Computed values

| compound | symmetry | case | method | average effective mass of holes with the HSE06 hybrid functional [m_e] |
|---|---|---|---|---|
| CdZn4Be3Se8 | P1, #1 | carriers: holes | HSE06 with spin-orbit coupling where it matters, averaged at 300 K, over all directions | 0.57 |
| RaH2 | Fm-3m | - | HSE06 with spin-orbit coupling where it matters, averaged at 300 K, over all directions | 0.56 |
| NH4GeCl3 | Pna2_1, #33 | carriers: holes | HSE06 with spin-orbit coupling where it matters, averaged at 300 K, over all directions | 0.68 |
| Ag2MgSiSe3S | Cm | - | HSE06 with spin-orbit coupling where it matters, averaged at 300 K, over all directions | 0.96 |
| ZnInGaP4H4 | P-42_1m, #113 | - | HSE06 with spin-orbit coupling where it matters, averaged at 300 K, over all directions | 0.73 |
| Cu2MgGeSe4 | I-4, #82 | carriers: holes | HSE06 with spin-orbit coupling where it matters, averaged at 300 K, over all directions | 0.86 |
| BeGeN2 | Pmc21 | carriers: holes | HSE06 with spin-orbit coupling where it matters, averaged at 300 K, over all directions | 0.99 |
| AgZnBeAlTe4 | I-4, #82 | - | HSE06 with spin-orbit coupling where it matters, averaged at 300 K, over all directions | 0.54 |